Computed values

Calculations on Ba2SnIr3O12 (C2) with r2SCAN yield a 5p orbital population per Ba atom (occupied states) of 5.9, an occupied Ba 5p band centre relative to the VBM of -12.20 eV, a 5s orbital population per Sn atom (occupied states) of 0.6, an occupied Sn 5s band centre relative to the VBM of -7.18 eV, a 5p orbital population per Sn atom (occupied states) of 0.8 and an occupied Sn 5p band centre relative to the VBM of -4.83 eV.
With r2SCAN, we obtain for Cu2NiTi3S8 (R-3m, rhombohedral) a 3p orbital population per S atom (occupied states) of 4.7 and an EF-referenced center of mass of the occupied S 3p partial DOS of -3.65 eV.
Calculations on CsBaNbO4 (P2_1/m, monoclinic) with r2SCAN+rVV10 yield a 5p orbital population per Cs atom (occupied states) of 5.9, an occupied Cs 5p band centre relative to the VBM of -6.26 eV, a 5p orbital population per Ba atom (occupied states) of 6.0, an occupied Ba 5p band centre relative to the VBM of -9.99 eV, a 4d orbital population per Nb atom (occupied states) of 2.8 and an occupied Nb 4d band centre relative to the VBM of -2.17 eV.
With r2SCAN, we obtain for Ca2YAg9 (R-3m) a 4d orbital population per Y atom (occupied states) of 1.9, an EF-referenced center of mass of the occupied Y 4d partial DOS of -2.12 eV, a 4d orbital population per Ag atom (occupied states) of 9.9 and an EF-referenced center of mass of the occupied Ag 4d partial DOS of -5.02 eV.